Computed values

Task: estimate the r²SCAN+rVV10 result for Pᵢ[0] in Na₃Ca₃AlP₄ (space group P6₃mc, #186) (supercell size: 44 atoms, reference: pure elements) (remark: doubtful: it includes the strain energy of another functional's geometry).
Answer: energy of formation 1.12 eV

Q: What does PBEsol+DMFT give for O substituting for C in Cr2GaC MAX phase (space group P63/mmc) (1 in 8)?
A: The largest lasting magnetic moment of any d shell in the paramagnetic regime is 1.844 μB and the maximum equal-time d-shell moment is 2.630 μB.